DFT results

At the HISS level, V_O near the interface of orthorhombic Hf0.5Zr0.5O2 with its (100) face on amorphous Al2O3 (1.3 Å into the amorphous Al2O3 from interface 1, at a site bonded to 3 Al) (remark: one site in one model; shallow levels aren't counted; includes a wider rearrangement of the stack; a lower structure may be missing) shows a thermodynamically stable charge state at E_F = E_VBM of orthorhombic Hf0.5Zr0.5O2 of 2 e and a lowest-energy charge state with the Fermi level at the conduction-band minimum of orthorhombic Hf0.5Zr0.5O2 of 0.00 e.